Calculated properties

shorted PbZr$_{0.5}$Ti$_{0.5}$O$_3$-based FeCAP (P4mm phase, (001) orientation) with V(001) electrodes, 17 cation planes thick, ending in PbO, ordered alloy, bcc V strained to fit the film, single domain; r2SCAN+rVV10 (remark: this method missed its lab check; the electrode is strained by up to 5.3%; an interface reacted; includes any change in the interface's bonding); Φ$_n$(P away from electrode) − Φ$_n$(P toward electrode): 0.36 eV; effective screening length of the metal–ferroelectric interface: 0.020 angstrom
a shorted capacitor of polar (Pca21) Hf0.5Zr0.5O2 (001) between N-ended TiN(111) electrodes, 8 cation planes thick, ordered alloy, rock-salt TiN strained to fit the film, abrupt single-domain model, polarization counted from cubic fluorite, with 1/2 O added for each outermost cation at its top interface, at the bottom electrode; TASK on r2SCAN+rVV10 geometries (remark: the same calculation in r2SCAN+rVV10 missed its lab check; an electrode reconstructed; includes any change in the interface's bonding); Φ$_n$(P away from electrode) − Φ$_n$(P toward electrode): -2.29 eV
shorted PbZr$_{0.5}$Ti$_{0.5}$O$_3$-based FeCAP (P4mm phase, (001) orientation) with Ni(001) electrodes, 16 cation planes thick, ending in (Zr,Ti)O2 below and PbO above, ordered alloy, fcc Ni strained to fit the film, single domain, at the bottom electrode; PBEsol with a finer k-mesh on r2SCAN+rVV10 geometries (remark: the same calculation in r2SCAN+rVV10 missed its lab check; an interface reacted; carriers spilled into the film in r2SCAN+rVV10, so barriers and fields reflect a pinned band edge, not the interface; includes any change in the interface's bonding); Φ$_n$(P away from electrode) − Φ$_n$(P toward electrode): 1.44 eV
a shorted capacitor of polar (Pca21) Hf0.5Zr0.5O2 (001) between Mo(110) electrodes, 8 cation planes thick, ordered alloy, bcc Mo strained to fit the film, abrupt single-domain model, polarization counted from cubic fluorite, with Ru in place of the metal of the electrode's first plane at its top interface, at the top electrode; TASK on r2SCAN+rVV10 geometries (remark: the same calculation in r2SCAN+rVV10 missed its lab check; an electrode reconstructed; includes any change in the interface's bonding); Φ$_n$(P away from electrode) − Φ$_n$(P toward electrode): -0.79 eV
wurtzite Al$_{0.75}$Sc$_{0.25}$N(0001) capacitor with short-circuited V(110) electrodes, 8 cation planes thick, ordered alloy with zigzag chains of the minority cation, bcc V strained to the film, single domain; PBEsol on r2SCAN+rVV10 geometries (remark: the same calculation in r2SCAN+rVV10 missed its lab check; the electrode is strained by up to 5.3%; an interface reacted; includes any change in the interface's bonding); Φ$_n$(P away from electrode) − Φ$_n$(P toward electrode): -0.51 eV
a shorted capacitor of polar (Pca21) HfO2 (111) between Ru(0001) electrodes, 6 cation planes thick, hcp Ru strained to fit the film, abrupt single-domain model, polarization counted from cubic fluorite, with 1/2 N added for each outermost cation at its top interface, at the bottom electrode; LDA on r2SCAN+rVV10 geometries (remark: the same calculation in r2SCAN+rVV10 missed its lab check; includes any change in the interface's bonding); Φ$_n$(P away from electrode) − Φ$_n$(P toward electrode): -0.12 eV
wurtzite Al$_{0.86}$B$_{0.14}$N(0001) capacitor with short-circuited W(111) electrodes, 8-cation-layer monodomain film, minority cations ordered in zigzag chains, sharp interfaces, bcc W electrodes strained to the film lattice; RPBE on r2SCAN+rVV10 geometries (remark: the same calculation in r2SCAN+rVV10 missed its lab check; includes any change in the interface's bonding); Φ$_n$(P away from electrode) − Φ$_n$(P toward electrode): 0.63 eV
hexagonal wurtzite Al$_{0.75}$Y$_{0.25}$N(0001) slab between the Ta-terminated (111) surfaces of two TaC electrodes shorted together, 8-cation-layer film, minority cations ordered in zigzag chains, NaCl-type TaC electrodes strained to the film's lattice, monodomain, sharp interfaces; LDA on r2SCAN+rVV10 geometries (remark: the same calculation in r2SCAN+rVV10 missed its lab check; the electrode is strained by up to 6.2%; includes any change in the interface's bonding); Φ$_n$(P away from electrode) − Φ$_n$(P toward electrode): -0.25 eV
shorted PbTiO$_3$-based FeCAP (P4mm phase, (001) orientation) with Cr(001) electrodes, 16 cation planes thick, ending in TiO2 below and PbO above, bcc Cr strained to fit the film, abrupt single-domain model, at the bottom electrode; PBEsol with a finer k-mesh on r2SCAN+rVV10 geometries (remark: the same calculation in r2SCAN+rVV10 missed its lab check; carriers spilled into the film in r2SCAN+rVV10, so barriers and fields reflect a pinned band edge, not the interface; sensitive to the k-mesh; includes any change in the interface's bonding); Φ$_n$(P away from electrode) − Φ$_n$(P toward electrode): 0.47 eV
orthorhombic (Pca2_1) HfO$_2$(001) ferroelectric capacitor with Mo(110) electrodes at zero bias, 8 cation planes thick, bcc Mo strained to fit the film, abrupt single-domain model, polarization counted from cubic fluorite, with 1/2 O removed for each outermost cation at its top interface, at the top electrode; PBEsol with a finer k-mesh on r2SCAN+rVV10 geometries (remark: the same calculation in r2SCAN+rVV10 missed its lab check; includes any change in the interface's bonding); Φ$_n$(P away from electrode) − Φ$_n$(P toward electrode): 0.60 eV
hexagonal wurtzite Zn$_{0.67}$Mg$_{0.33}$O(0001) slab between the Al-terminated (001) surfaces of two NiAl electrodes shorted together, 8 cation layers, chemically ordered alloy with zigzag chains of the minority cation, CsCl-structured NiAl strained to fit the film, single ferroelectric domain; r2SCAN+rVV10 (remark: this method missed its lab check; an interface reacted; sensitive to the k-mesh; carriers spilled into the film in r2SCAN+rVV10, so barriers and fields reflect a pinned band edge, not the interface; includes any change in the interface's bonding); Φ$_n$(P away from electrode) − Φ$_n$(P toward electrode): -0.44 eV; effective screening length of the metal–ferroelectric interface: -0.023 angstrom
a shorted capacitor of polar (Pca21) Hf0.5Zr0.5O2 (001) between O-ended RuO2(100) electrodes, 8 cation planes thick, ordered alloy, rutile RuO2 strained to fit the film, abrupt single-domain model, polarization counted from cubic fluorite, with 1 O removed for each outermost cation at its top interface, at the top electrode; RPBE on r2SCAN+rVV10 geometries (remark: the same calculation in r2SCAN+rVV10 missed its lab check; an electrode reconstructed; sensitive to spin; includes any change in the interface's bonding); Φ$_n$(P away from electrode) − Φ$_n$(P toward electrode): -0.17 eV
orthorhombic (Pca2_1) ZrO$_2$(001) ferroelectric capacitor with Pd(111) electrodes at zero bias, 8 cation layers thick, fcc Pd strained to match the film, abrupt interfaces, single domain, polarization referenced to cubic fluorite; RPBE on r2SCAN+rVV10 geometries (remark: the same calculation in r2SCAN+rVV10 missed its lab check; the electrode is strained by up to 5.9%; includes any change in the interface's bonding); Φ$_n$(P away from electrode) − Φ$_n$(P toward electrode): -0.64 eV